Calculated properties

TiPo (11-20) in P6_3/mmc, #194, film thickness 9.3 Å | rev-vdW-DF2 | density of states within about 0.4 eV of the Fermi level 1.335 states/eV per atom
Ag3CuAl2 in P4mm, #99 | PET-OMAD-S (machine-learned potential) | bulk modulus 110 GPa
AgAlTeSe in I2_12_12_1, #24 | DFT (PBEsol) | volume 26.9 Å³/atom
TiRh2Ni in P4/mmm, #123, neutral Ni-on-Ti antisite (NiTi), 32-atom host supercell | HSE06 hybrid DFT | density of states within about 0.4 eV of the Fermi level 0.422 states/eV per atom | spin polarisation near the Fermi level -23.95 % | net spin moment of the cell 12.44 μB | largest spin moment on one atom 1.278 μB
In2Al (010) in Fddd, #70, film thickness 9.7 Å | HISS (remark: doubtful) | density of states within about 0.2 eV of the Fermi level 0.333 states/eV per atom
HfZrCu6 in R-3, (11-20) surface, 11.1 Å film | HSE06 hybrid DFT | work function 4.62 eV
ScInAl2N4 in Pmm2, #25, neutral vacancy on the Al sublattice (VAl) (site 1 of 2), 32-atom host supercell, chemical potentials taken from the elemental phases | DFT-LDA (remark: doubtful: it includes the strain energy of another functional's geometry) | defect formation energy 7.74 eV
PdNiGe in P4/nmm | HSE06 hybrid DFT | density of states within about 0.4 eV of the Fermi level 0.139 states/eV per atom
LiF2H (10-10) in R-3m, #166, film thickness 5.2 Å | GW (G0W0@PBE) (remark: doubtful) | calculated smallest direct gap 11.31 eV
Hf4ZrC5 in I4/m, #87 | DFT (PBEsol) | bulk modulus 247 GPa
Si6Ge5Sn in P-4m2, #115, Sb on the Ge site (SbGe) (site 3 of 3), sublattice concentration 1/20 | SevenNet-l3i5 (machine-learned potential) | substitution energy 0.57 eV
RbAlC2O6 in R-3, Cd substituting for Al, 1 in 4 | r2SCAN meta-GGA | lattice constant a 4.784 Å | lattice constant c 19.46 Å | mean distance from the doped site to its 6 nearest neighbours 2.224 Å | change in volume per atom 5.496 %
Cs4RuO4 (100) in I4/m, #87, film thickness 4.3 Å | DFT (PBEsol) (remark: not the ground state) | ionization energy 1.54 eV
Heusler HfCu2Al in Fm-3m, neutral Cu-on-Al antisite, 32-atom cell, from the pure elements | r2SCAN meta-GGA | defect formation energy 0.76 eV
CoNi2CuAl4 in P4mm, #99, neutral Ni-on-Al antisite (NiAl) (next to 6 Al, 4 Cu and 4 Ni), 32-atom host supercell | DFT (PBEsol) (remark: doubtful) | net spin moment of the cell 1.544 μB
Hf3Mn2Ag in P4/mmm, #123 | r2SCAN meta-GGA (remark: doubtful: it includes the strain energy of another functional's geometry) | energy of formation -0.03 eV/atom